DFT results

compound & space group & expt. & theory & density [g/cm3] & average nearest-neighbor distance ⟨dNN⟩ [Å] & lattice parameter a [Å] & lattice constant b [Å] & c-axis lattice parameter [Å] & angle between the a and c axes of the conventional cell [deg] \\
\hline
Li2CO3 & C2/m & Li2CO3 (monoclinic, C2/c): density 2.11 g/cm³ (298 K) & DFT-PBEsol & 2.305 & 1.545 & 8.468 & 4.872 & 5.306 & 103.5 \\